DFT results

Within r²SCAN, orthorhombic Mg<sub>14</sub>NiZn (Amm2) is found to have a mass density of 2.33 g/cm3.